crystal, system, functional, r_Al–H (breaking bond) [angstrom], Mayer bond order of the breaking Al–H bond, r_H–N (breaking bond) [angstrom], Mayer bond order of the breaking H–N bond, Al···N separation in the nascent bond [angstrom], BO_Mayer(Al–N) of the forming bond
"protolysis transition state (AlH(CH3)2 + HN(CH3)2 → Al(N(CH3)2)(CH3)2 + H2, gas phase)", singlet path, ωB97X-D3(BJ), 1.87, 0.43, 1.43, 0.25, 1.91, 0.70